Calculated properties

am-In2O3, In atom (bonded to 6 O; 3.56 Å from the defect) at interstitial H (charge -1; as a hydroxyl; nearest metals In at 2.3 Å, In at 2.6 Å, In at 2.7 Å, In at 2.8 Å and In at 3.0 Å) | r2SCAN (remark: such values missed their lab check, which had only other elements; a learned potential made the glass; it may ionize in a larger cell; metals trap two of the electrons, and in HSE06 such forms are almost never as stable as charge +1; includes a lasting rearrangement of the glass) | QCC C_Q for In-115 316 MHz | electric field gradient asymmetry parameter 0.25